reaction NiCp2(g) → Ni(s) + 5/3 C6H6(g) by CCSD(T) with measured sublimation enthalpies → Δ_rH(298 K) -1.44 eV
the reaction Rh(Me-amd)(CO)2(g) + O2(g) → Rh(s) + CH3NC(CH3)NCH2(g) + 2 CO2(g) + 1/2 H2(g), Me-amd: N,N'-dimethylacetamidinate by CCSD(T) with measured sublimation enthalpies → Δ_rH(298 K) -4.21 eV
reaction WH2Cp2(g) + 5 N2H4(g) → W(s) + 10 HCN(g) + 11 H2(g) by ωB97M-V with measured sublimation enthalpies (remark: this method missed its lab check) → Δ_rH(298 K) 7.05 eV
reaction MoH2Cp2(g) + 2/3 Si3H8(g) → MoSi2(s) + 2 CpH(g) + 8/3 H2(g) by ωB97M-V with measured sublimation enthalpies and rev-vdW-DF2's formation energy of the solid (remark: this method missed its lab check) → Δ_rH(298 K) -2.31 eV
reaction 1/2 [ScCl3]2(g) + 5/4 SiH3Cl(g) → ScSi(s) + 1/4 SiHCl3(g) + 7/2 HCl(g) by ωB97M-V with measured sublimation enthalpies and rev-vdW-DF2's formation energy of the solid (remark: this method missed its lab check) → Δ_rH(298 K) 3.55 eV
the reaction Cu(hfac)(vtms)(g) + 3/2 (CH3)3CNH2(g) → Cu(s) + 1/2 Hhfac(g) + vtms(g) + 3/2 CH3C(CH2)CH3(g) + 3/2 HCN(g) + CO(g) + 3 HF(g), Hhfac: hexafluoroacetylacetone (enol), hfac: hexafluoroacetylacetonate, vtms: vinyltrimethylsilane, SiC5H12 by ωB97M-V with measured sublimation enthalpies (remark: this method missed its lab check) → Δ_rH(298 K) 2.76 eV
reaction TiCpCl3(g) + 7/2 SiH4(g) → TiSi2(s) + 3/2 SiCl2(g) + 5/2 C2H2(g) + 7 H2(g) by ωB97M(2) with measured sublimation enthalpies and rev-vdW-DF2's formation energy of the solid (remark: the same calculation in ωB97M-V missed its lab check) → Δ_rH(298 K) 7.05 eV
reaction MoO2(acac)2(g) + 6 SiH4(g) → Mo(s) + 10/3 CH3CCH(g) + 6 SiO(g) + 37/3 H2(g), acac: acetylacetonate by CCSD(T) with measured sublimation enthalpies → Δ_rH(298 K) 11.42 eV
reaction Ti(N(CH3)2)3Cp(g) + 1/3 Si3H8(g) → TiSi(s) + 3 CH3NCH2(g) + 5/2 C2H4(g) + 1/3 H2(g) by CCSD(T) with measured sublimation enthalpies and rev-vdW-DF2's formation energy of the solid → Δ_rH(298 K) 3.57 eV
reaction 7 Al(CH3CH(CH2)CH3)3(g) + 2 Ni(CH2CHCH2)2(g) → Ni2Al3(s) + 4 Al(CH3CH(CH2)CH3)2(CH2CHCH2)(g) + 13 CH3C(CH2)CH3(g) + 13/2 H2(g) by ωB97M-V with measured sublimation enthalpies and rev-vdW-DF2's formation energy of the solid (remark: this method missed its lab check) → Δ_rH(298 K) 3.02 eV
the reaction Pt(CH3)3Cp(g) + CH3CH2I(g) + 2 H2(g) → Pt(s) + CpH(g) + C2H4(g) + 3 CH4(g) + HI(g) by ωB97M-V with measured sublimation enthalpies (remark: this method missed its lab check) → Δ_rH(298 K) -2.85 eV
reaction 11/3 Al(CH3CH(CH2)CH3)3(g) + 1/2 [NiCl2]2(g) → NiAl3(s) + 2/3 AlCl3(g) + 11 CH3C(CH2)CH3(g) + 11/2 H2(g) by ωB97M(2) with measured sublimation enthalpies and rev-vdW-DF2's formation energy of the solid (remark: the same calculation in ωB97M-V missed its lab check) → Δ_rH(298 K) 3.43 eV
reaction Ni(iPr-amd)2(g) + 3 Al(C2H5)3(g) → NiAl(s) + 2 Al(iPr-amd)(C2H5)2(g) + 5 C2H4(g) + 5/2 H2(g), iPr-amd: N,N'-diisopropylacetamidinate by ωB97M(2) with measured sublimation enthalpies and rev-vdW-DF2's formation energy of the solid (remark: the same calculation in ωB97M-V missed its lab check) → Δ_rH(298 K) -1.49 eV
reaction 5 TiCpCl3(g) + 27/2 Si2Cl6(g) + 5/2 H2(g) → Ti5Si3(s) + 24 SiCl4(g) + 5 CpH(g) by ωB97M(2) with measured sublimation enthalpies and rev-vdW-DF2's formation energy of the solid (remark: the same calculation in ωB97M-V missed its lab check) → Δ_rH(298 K) 2.10 eV